r2SCAN gives an H atom (of a hydroxyl; nearest O at 1.012 and 1.49 Å; its O has Ga at 1.94 Å (which has 5 O), In at 2.33 Å (6 O), In at 2.62 Å (4 O)) at interstitial H (charge -1; as a hydroxyl; nearest metals Ga at 2.4 Å, In at 2.5 Å, Ga at 2.6 Å, In at 2.6 Å and In at 2.7 Å) in amorphous In-Ga oxide (In:Ga = 2:1) (remark: such values missed their lab check, which had only other elements; a learned potential made the glass; metals trap two of the electrons, and in HSE06 such forms are almost never as stable as charge +1) a ²H quadrupolar coupling constant (C_Q) of 0.156 MHz and an EFG asymmetry parameter η of 0.13.
LAK on r2SCAN geometries gives an H atom (of a hydroxyl; nearest O at 0.973 and 1.95 Å; its O has Zn at 2.02 Å (which has 5 O), Zn at 2.06 Å (5 O), In at 2.22 Å (6 O)) at interstitial H (charge -1; as a hydroxyl; nearest metals Zn at 2.4 Å, Zn at 2.5 Å, Ga at 2.5 Å, Ga at 2.5 Å and In at 2.8 Å) in non-crystalline InGaZnO4 (remark: such values missed their lab check, which had only other elements; a learned potential made the glass; metals trap two of the electrons, and in HSE06 such forms are almost never as stable as charge +1) a ²H quadrupolar coupling constant (C_Q) of 0.263 MHz and an EFG asymmetry parameter η of 0.04.
r2SCAN predicts that an H atom (neighbours Ga at 1.57 Å (which has 4 O); nearest O at 2.47 and 2.57 Å) at interstitial H (charge -1; as H on metal; nearest metals Ga at 1.6 Å, Ga at 2.8 Å, Ga at 2.9 Å, Ga at 3.0 Å and Ga at 3.2 Å) in non-crystalline Ga2O3 (remark: such values missed their lab check, which had only other elements; a learned potential made the glass; usually not the lowest form at this charge) has a ²H quadrupolar coupling constant (C_Q) of 0.070 MHz and an EFG asymmetry parameter η of 0.09.
r2SCAN predicts that an H atom (of a hydroxyl; nearest O at 0.992 and 1.70 Å; its O has In at 2.11 Å (which has 4 O), In at 2.18 Å (6 O)) at an O vacancy holding two H (charge +2; as one H on metal and a hydroxyl; the missing O was bonded to 2 In and 2 Zn; nearest metals Zn at 1.9 Å, In at 2.0 Å, In at 2.3 Å, Zn at 3.0 Å and Zn at 3.5 Å) in amorphous In-Zn oxide (In:Zn = 1:2) (remark: such values missed their lab check, which had only other elements; a learned potential made the glass) has a ²H quadrupolar coupling constant (C_Q) of 0.212 MHz and an EFG asymmetry parameter η of 0.07.
LAK on r2SCAN geometries predicts that an H atom (of a hydroxyl; nearest O at 0.966 and 2.40 Å; its O has Ga at 2.03 Å (which has 6 O), In at 2.29 Å (6 O), In at 2.32 Å (4 O)) at interstitial H (charge -1; as a hydroxyl; nearest metals In at 2.6 Å, Ga at 2.6 Å, In at 2.8 Å, In at 2.8 Å and In at 3.1 Å) in amorphous indium-gallium oxide (3:1 In:Ga) (remark: such values missed their lab check, which had only other elements; a learned potential made the glass; it may ionize in a larger cell; metals trap two of the electrons, and in HSE06 such forms are almost never as stable as charge +1; includes a lasting rearrangement of the glass) has a ²H quadrupolar coupling constant (C_Q) of 0.301 MHz and an EFG asymmetry parameter η of 0.01.
LAK on r2SCAN geometries predicts that an H atom (neighbours Ga at 1.63 Å (which has 3 O), Ga at 1.91 Å (4 O); nearest O at 2.45 and 2.70 Å) at an O vacancy holding two H (charge 0; as two H on metals; the missing O was bonded to 1 In and 2 Ga; nearest metals Ga at 1.9 Å, Ga at 2.0 Å, In at 2.2 Å, In at 3.2 Å and Ga at 3.2 Å) in amorphous In-Ga oxide (In:Ga = 1:1) (remark: such values missed their lab check, which had only other elements; a learned potential made the glass) has a ²H quadrupolar coupling constant (C_Q) of 0.082 MHz and an EFG asymmetry parameter η of 0.09.
HSE06 on r2SCAN geometries predicts that an H atom (neighbours Ga at 1.73 Å (which has 4 O), In at 1.97 Å (5 O); nearest O at 2.65 and 2.66 Å) at an O vacancy holding one H (charge +1; as H on metal; the missing O was bonded to 2 In and 1 Ga; nearest metals Ga at 1.7 Å, In at 2.2 Å, In at 2.3 Å, Zn at 2.7 Å and Zn at 3.5 Å) in amorphous In-Ga-Zn-O (In:Ga:Zn = 4:2:3) (remark: such values missed their lab check, which had only other elements; a learned potential made the glass) has a ²H quadrupolar coupling constant (C_Q) of 0.057 MHz and an EFG asymmetry parameter η of 0.34.
HSE06 on r2SCAN geometries predicts that an H atom (neighbours Zn at 1.64 Å (which has 3 O), Zn at 1.66 Å (3 O); nearest O at 2.47 and 2.57 Å) at an O vacancy holding one H (charge -1; as H on metal; the missing O was bonded to 2 Ga and 2 Zn; nearest metals Ga at 1.3 Å, Zn at 1.8 Å, Zn at 2.1 Å, Zn at 3.2 Å and Zn at 3.4 Å) in amorphous gallium-zinc oxide (1:1 Ga:Zn) (remark: such values missed their lab check, which had only other elements; a learned potential made the glass; metals trap two of the electrons, and in HSE06 such forms are almost never as stable as charge +1) has a ²H quadrupolar coupling constant (C_Q) of 0.075 MHz and an EFG asymmetry parameter η of 0.37.